{"compound": "Au2La2Sr", "space_group": "P4/mbm", "method": "DFT-r2SCAN", "remark": "elastically unstable", "elastic constant (C11) [GPa]": 51.1, "elastic constant (C12) [GPa]": 58.9, "elastic constant (C13) [GPa]": 36.6, "elastic constant (C33) [GPa]": 64.5, "elastic constant (C44) [GPa]": 13.3, "elastic constant (C66) [GPa]": 9.4}
{"compound": "InYTe2", "space_group": "P3m1", "method": "r2SCAN+rVV10", "mean Bader charge (Y) [e]": 1.83, "mean Bader charge (In) [e]": 0.54, "mean Bader charge (Te) [e]": -1.19}
{"compound": "beta-Y2NCl3", "space_group": "C2/m", "method": "DFT-r2SCAN", "field gradient Vzz (N) [×10²¹ V/m²]": 1.70, "field gradient's asymmetry (N)": 0.38, "quadrupole coupling size (N) [MHz]": 0.841, "highest NQR line (N) [MHz]": 0.711}
{"compound": "Pd2PrO4", "space_group": "I4_1/a", "method": "DFT-HSE06", "remark": "4f levels left out", "calculated gap of one spin [eV]": 3.01}
{"compound": "GeNb3Te6", "space_group": "Pnma", "method": "DFT-HSE06", "sizes of the largest moments within atomic spheres (Nb) [μB]": 0.29}
{"compound": "SnTi4C3", "space_group": "P6_3/mmc", "method": "DFT-r2SCAN", "mean interband ε2 from 800 to 2500 nm": 30}
{"compound": "NbSr3O6", "space_group": "P2_1/c", "method": "DFT-r2SCAN", "bulk modulus [GPa]": 105}
{"compound": "Pd8GeSb2", "space_group": "C2/m", "method": "DFT-r2SCAN", "unscreened plasma energy of free electrons [eV]": 4.52, "least unscreened plasma energy over polarisations [eV]": 3.56, "lowest plasmon [eV]": 13.50, "plasmonic quality −ε1/ε2 at 633 nm": 0.33, "sunlight absorbed by an opaque piece [%]": 39, "daylight through a 10 nm film [%]": 30}
{"compound": "Sr6PtAu2", "space_group": "Pnnm", "method": "DFT-r2SCAN", "plasma frequency [eV]": 1.45, "rms Fermi velocity [×10⁵ m/s]": 3.08, "resistivity times mean free path [×10⁻¹⁶ Ω m²]": 79.1, "lowest plasma frequency [eV]": 1.29, "highest plasma frequency [eV]": 1.68, "resistivity times mean free path along best axis [×10⁻¹⁶ Ω m²]": 59.8}
{"compound": "ordered CuBSe1.5S0.5", "space_group": "C2", "method": "DFT-r2SCAN", "mean Bader basin volume (Cu) [Å³]": 13.7, "mean Bader basin volume (B) [Å³]": 6.2, "mean Bader basin volume (Se) [Å³]": 22.9, "mean Bader basin volume (S) [Å³]": 20.7}
{"compound": "LaNi2Al2", "space_group": "P4/nmm", "method": "DFT-r2SCAN", "field gradient Vzz (La) [×10²¹ V/m²]": 2.57, "field gradient's asymmetry (La)": 0.00, "quadrupole coupling size (La) [MHz]": 12.8, "highest NQR line (La) [MHz]": 2.74}
{"compound": "NiBSe3", "space_group": "C2/m", "method": "r2SCAN+rVV10", "quadrupole coupling size (B) [MHz]": 1.45, "highest NQR line (B) [MHz]": 0.724}
{"compound": "Pb6Sb2AsI3", "space_group": "C2/m", "system": "121Sb Mössbauer spectrum", "method": "r2SCAN+rVV10", "isomer shift against InSb (Sb) [mm/s]": 0.15, "quadrupole coupling (Sb) [mm/s]": 3.26, "field gradient Vzz (Sb) [×10²¹ V/m²]": -7.45, "field gradient's asymmetry (Sb)": 0.01}
{"compound": "C12H12Br2CuN2", "space_group": "C2/c", "method": "r2SCAN+rVV10 shifted to the HSE06 gap", "refractive index at long wavelengths": 1.85, "electronic permittivity": 3.41, "refractive index at 589 nm": 1.90, "birefringence at long wavelengths": 0.376, "birefringence at 589 nm": 0.420, "Abbe number": 21}
{"compound": "SnFe4Hf", "space_group": "F-43m", "method": "DFT-r2SCAN", "interband ε2 (0.5 eV)": 60, "interband ε2 (0.75 eV)": 49, "interband ε2 (1 eV)": 29, "interband ε2 (1.25 eV)": 28, "interband ε2 (1.5 eV)": 38, "interband ε2 (2 eV)": 29}
{"compound": "Ni2Mn3V(PO4)6", "space_group": "P1", "method": "r2SCAN+U", "other spins edge below the valence band top [eV]": 0.03, "other spins edge above the conduction band bottom [eV]": 0.47}
{"compound": "Al5Co4Ta", "space_group": "P4/mmm", "method": "DFT-r2SCAN", "shear modulus [GPa]": 117, "Young's modulus [GPa]": 288, "Poisson ratio": 0.23, "density [g/cm³]": 7.40, "hydrostatic bulk modulus [GPa]": 177, "universal anisotropy index": 0.39}
{"compound": "AlFe2La2", "space_group": "P4/mbm", "method": "DFT-r2SCAN", "energy of formation [eV per atom]": 0.04}
{"compound": "VTaBa2S6", "space_group": "C2/m", "method": "DFT-r2SCAN", "Neel temperature [K]": 63, "mean field temperature [K]": 174, "Curie Weiss temperature [K]": -184, "magnon bandwidth [meV]": 52, "fastest magnon speed [km/s]": 34, "slowest magnon speed [km/s]": 10}
{"compound": "AgYCaTe3", "space_group": "P2_1/m", "method": "r2SCAN+rVV10", "gap slope with pressure [meV/GPa]": -53.3, "calculated gap slope with log volume [eV]": 2.17, "calculated least direct gap slope with log volume [eV]": 1.73, "hydrostatic bulk modulus [GPa]": 40.7}
{"compound": "Nb2Mn3Co3O16", "space_group": "P1", "method": "r2SCAN+U", "other spins edge below the valence band top [eV]": 0.10, "other spins edge above the conduction band bottom [eV]": 0.08}
{"compound": "CuPt4Ca2P3", "space_group": "P-4m2", "method": "DFT-r2SCAN", "mean Bader basin volume (Ca) [Å³]": 12.8, "mean Bader basin volume (Pt) [Å³]": 21.2, "mean Bader basin volume (Cu) [Å³]": 12.6, "mean Bader basin volume (P) [Å³]": 16.0}
{"compound": "GaPt3Pd4", "space_group": "C2/m", "method": "DFT-r2SCAN", "unscreened plasma energy of free electrons [eV]": 3.97, "least unscreened plasma energy over polarisations [eV]": 3.50, "plasmonic quality −ε1/ε2 at 633 nm": 0.64, "sunlight absorbed by an opaque piece [%]": 29, "daylight through a 10 nm film [%]": 21, "width of hyperbolic range [eV]": 0.00}
{"compound": "Sn3Mg4Ba", "space_group": "P4/mmm", "method": "DFT-r2SCAN", "reflectance (450 nm) [%]": 60, "reflectance (550 nm) [%]": 54, "reflectance (633 nm) [%]": 50, "reflectance (650 nm) [%]": 49}